Computed values

compound  symmetry  system  method  remark  result
B1 zirconium(III) nitride  -  Cd incorporated on the Zr sublattice  PBEsol  not checked against measurements  formation energy relative to the unstrained crystal at -1.5% hydrostatic volume strain 62 meV; formation energy relative to the unstrained crystal at +1.5% hydrostatic volume strain -64 meV; change in defect formation energy at -2% biaxial strain in the (001) plane 105 meV; change in defect formation energy at +2% biaxial strain in the (001) plane -167 meV; change in defect formation energy at -1% strain under uniaxial stress along [100] 23 meV; change in defect formation energy at +1% strain under uniaxial stress along [100] -33 meV
4H-carborundum  -  pair made of Sc incorporated on the Si sublattice and Si on the C site, lowest formation energy configuration for each q  HSE06  not checked against measurements  change in defect formation energy at -1.5% volumetric strain under hydrostatic deformation, charge state 0 501 meV; change in defect formation energy at +1.5% volumetric strain under hydrostatic deformation, charge state 0 -491 meV; E_form(ε_biax = -2%) − E_form(ε_biax = 0), (001) plane, q = 0 1705 meV; E_form(ε_biax = +2%) − E_form(ε_biax = 0), (001) plane, q = 0 -1616 meV; E_form(ε = -1%) − E_form(ε = 0), uniaxial σ ∥ [100], q = 0, lowest-energy orientation 325 meV; E_form(ε = +1%) − E_form(ε = 0), uniaxial σ ∥ [100], q = 0, lowest-energy orientation -332 meV
Si2N2O (disilicon dinitride oxide)  Cmc21  pair made of Al incorporated on the Si sublattice and a N vacancy, lowest formation energy configuration for each q  HSE06  not checked against measurements  change in defect formation energy at -1.5% volumetric strain under hydrostatic deformation, charge state 0 -10 meV; change in defect formation energy at +1.5% volumetric strain under hydrostatic deformation, charge state 0 -3 meV; E_form(ε_biax = -2%) − E_form(ε_biax = 0), (001) plane, q = 0 24 meV; E_form(ε_biax = +2%) − E_form(ε_biax = 0), (001) plane, q = 0 -159 meV; formation energy change ΔE_form of the defect in charge state 0 (uniaxial stress ∥ [100], -1% strain) 24 meV; formation energy change ΔE_form of the defect in charge state 0 (uniaxial stress ∥ [100], +1% strain) -33 meV
Ge (germanium)  -  Al-vacancy complex, lowest formation energy configuration for each q  HSE06  -  formation energy change ΔE_form at the VBM for defect charge -3 and a -1.5% hydrostatic change in cell volume -184 meV; formation energy change ΔE_form at the VBM for defect charge -3 and a +1.5% hydrostatic change in cell volume 164 meV; strain-induced change in formation energy of the defect in charge state -3 with the Fermi level at the valence band maximum, most favourable orientation, (001) biaxial strain of -2% -668 meV; strain-induced change in formation energy of the defect in charge state -3 with the Fermi level at the valence band maximum, most favourable orientation, (001) biaxial strain of +2% -289 meV; strain-induced shift in formation energy for the lowest-energy defect orientation, uniaxial stress along [110], -1% strain, q = -3, EF = E_VBM -364 meV; strain-induced shift in formation energy for the lowest-energy defect orientation, uniaxial stress along [110], +1% strain, q = -3, EF = E_VBM -138 meV
rhombohedral lanthanum aluminium oxide  R-3c  pair made of Hf incorporated on the Al sublattice and H in an interstitial position, lowest formation energy configuration for each q  HSE06  rough, as the host's stress is far from linear; not checked against measurements  change in defect formation energy at -1.5% volumetric strain under hydrostatic deformation, charge state 0 390 meV; change in defect formation energy at +1.5% volumetric strain under hydrostatic deformation, charge state 0 -374 meV; E_form(ε_biax = +2%) − E_form(ε_biax = 0), (001) plane, q = 0 -792 meV; E_form(ε = -1%) − E_form(ε = 0), uniaxial σ ∥ [100], q = 0, lowest-energy orientation 32 meV
cubic yttrium sesquioxide  -  pair made of N incorporated on the O sublattice and Si incorporated on the Y sublattice, lowest formation energy configuration for each q  HSE06  not checked against measurements  formation energy change ΔE_form at the VBM for defect charge -2 and a -1.5% hydrostatic change in cell volume 35 meV; formation energy change ΔE_form at the VBM for defect charge -2 and a +1.5% hydrostatic change in cell volume -43 meV; strain-induced change in formation energy of the defect in charge state -2 with the Fermi level at the valence band maximum, most favourable orientation, (001) biaxial strain of -2% -65 meV; strain-induced change in formation energy of the defect in charge state -2 with the Fermi level at the valence band maximum, most favourable orientation, (001) biaxial strain of +2% -200 meV; strain-induced shift in formation energy for the lowest-energy defect orientation, uniaxial stress along [110], -1% strain, q = -2, EF = E_VBM -73 meV; strain-induced shift in formation energy for the lowest-energy defect orientation, uniaxial stress along [110], +1% strain, q = -2, EF = E_VBM -99 meV
ordered Hf0.5Zr0.5O2  Pc  pair made of C incorporated on the O sublattice and Mg incorporated on the Hf sublattice, chemically ordered alloy, most stable configuration at every charge state  HSE06  not checked against measurements  formation energy change ΔE_form at the VBM for defect charge +2 and a -1.5% hydrostatic change in cell volume 84 meV; formation energy change ΔE_form at the VBM for defect charge +2 and a +1.5% hydrostatic change in cell volume -100 meV; change in defect formation energy at -2% biaxial strain in the (001) plane for charge state +2, with the Fermi level at the VBM 105 meV; change in defect formation energy at +2% biaxial strain in the (001) plane for charge state +2, with the Fermi level at the VBM -196 meV; formation energy change ΔE_form at the VBM for defect charge +2 (uniaxial stress ∥ [100], -1% strain) 27 meV; formation energy change ΔE_form at the VBM for defect charge +2 (uniaxial stress ∥ [100], +1% strain) -30 meV
alpha-Al2O3  R-3c  C on Al's site next to Ca on Al's site, in its lowest form at each charge  HSE06  not checked against measurements  formation energy change ΔE_form at the VBM for defect charge -2 and a -1.5% hydrostatic change in cell volume 406 meV; formation energy change ΔE_form at the VBM for defect charge -2 and a +1.5% hydrostatic change in cell volume -416 meV; change in defect formation energy at -2% biaxial strain in the (001) plane for charge state -2, with the Fermi level at the VBM 894 meV; change in defect formation energy at +2% biaxial strain in the (001) plane for charge state -2, with the Fermi level at the VBM -1452 meV; strain-induced shift in formation energy for the lowest-energy defect orientation, uniaxial stress along [100], -1% strain, q = -2, EF = E_VBM 83 meV; strain-induced shift in formation energy for the lowest-energy defect orientation, uniaxial stress along [100], +1% strain, q = -2, EF = E_VBM -364 meV